We ran r2SCAN meta-GGA on ZrMnAs2 (P4/nmm) and found that its bulk modulus B is 110 GPa.